{"compound": "huntite-type ErAl3(BO3)4", "method": "DFT-r2SCAN", "elastic shear modulus [GPa]": 93.6, "elastic modulus [GPa]": 244, "negative ratio of transverse to axial strain": 0.30, "mass per unit volume [g/cm^3]": 4.50, "bulk modulus [GPa]": 199, "AU": 0.82}